When CuMn₂InSe₄ in #121 is calculated with r2SCAN+rVV10, the formation energy from the elements is -0.72 eV atom⁻¹.

When Cu3Nb2O8 in P-1 is calculated with DFT (r2SCAN), the formation energy from the elements is -1.82 eV atom⁻¹.

We ran r2SCAN+U on CrWO₃ in #14 and found that its formation energy from the elements is -1.84 eV atom⁻¹.

When SrAg2SiSe3S in P1 is calculated with r2SCAN+rVV10, the formation energy from the elements is -0.90 eV atom⁻¹.

When Mg(OH)F in Pnma is calculated with DFT (r2SCAN), the formation energy from the elements is -2.62 eV atom⁻¹.

We ran DFT (r2SCAN) on LiYS2 in R-3m and found that its formation energy from the elements is -2.12 eV atom⁻¹.

When Sc₄V₂O₉ in #165 is calculated with r2SCAN+U, the formation energy from the elements is -3.42 eV atom⁻¹.

When α-Sr2V2O7 in P-1 is calculated with DFT (r2SCAN), the formation energy from the elements is -3.03 eV atom⁻¹.

We ran r2SCAN+U on CrTiWO₆ in #102 and found that its formation energy from the elements is -2.60 eV atom⁻¹.

We ran r2SCAN+U+rVV10 on MnSb₂F₁₂ in #2 and found that its formation energy from the elements is -2.59 eV atom⁻¹.

When HgCd4Te5 in R3m is calculated with r2SCAN+rVV10, the formation energy from the elements is -0.44 eV atom⁻¹.

When Ba2Ag2ZnO2Se2 in Cmce is calculated with DFT (r2SCAN), the formation energy from the elements is -1.61 eV atom⁻¹.

When RbVBr₃ in #194 is calculated with r2SCAN+U+rVV10, the formation energy from the elements is -1.56 eV atom⁻¹.

We ran r2SCAN+rVV10 on churchite-(Y) (YPO₄·2H₂O) and found that its formation energy from the elements is -2.20 eV atom⁻¹.

We ran DFT (r2SCAN) on YAgS₂ in #156 and found that its formation energy from the elements is -1.56 eV atom⁻¹.

When CaH₂P₂O₇ in #15 is calculated with DFT (r2SCAN), the formation energy from the elements is -2.33 eV atom⁻¹.

When SiSeS in #46 is calculated with r2SCAN+rVV10, the formation energy from the elements is -0.61 eV atom⁻¹.

When TlCl₂ in #88 is calculated with r2SCAN+rVV10, the formation energy from the elements is -1.04 eV atom⁻¹.

We ran DFT (r2SCAN) on Zn₂AlO₂N in #36 and found that its formation energy from the elements is -1.69 eV atom⁻¹.

We ran r2SCAN+U on NaCoF3 in Pnma and found that its formation energy from the elements is -2.63 eV atom⁻¹.

We ran DFT (r2SCAN) on Nd2Cu2Cd in Cmmm and found that its formation energy from the elements is -0.28 eV atom⁻¹.

We ran DFT (r2SCAN) on LiErO2 in P21/c and found that its formation energy from the elements is -3.23 eV atom⁻¹.

We ran DFT (r2SCAN) on α-LiGaO2 in R-3m and found that its formation energy from the elements is -2.18 eV atom⁻¹.

We ran DFT (r2SCAN) on Li2CeN2 in P-3m1 and found that its formation energy from the elements is -1.12 eV atom⁻¹.

When Ni₂V₂O₇ in #14 is calculated with r2SCAN+U, the formation energy from the elements is -1.99 eV atom⁻¹.

When CaV2O6 in C2/m is calculated with DFT (r2SCAN), the formation energy from the elements is -2.82 eV atom⁻¹. As measured, it has a formation enthalpy of -2330 kJ/mol, or -2.683 eV/atom (298 K).

We ran DFT (r2SCAN) on Zn3MnS4 in P3m1 and found that its formation energy from the elements is -1.01 eV atom⁻¹.

When LaCrSe₃ in #62 is calculated with DFT (r2SCAN), the formation energy from the elements is -1.60 eV atom⁻¹.

We ran DFT (r2SCAN) on Ba3Sn2O7 in I4/mmm and found that its formation energy from the elements is -2.55 eV atom⁻¹.

When VP₂O₇ in #4 is calculated with r2SCAN+U, the formation energy from the elements is -2.46 eV atom⁻¹.

We ran DFT (r2SCAN) on Ir₃Cu in #166 and found that its formation energy from the elements is 0.04 eV atom⁻¹.

When SrCr2As2 in I4/mmm is calculated with DFT (r2SCAN), the formation energy from the elements is -0.70 eV atom⁻¹.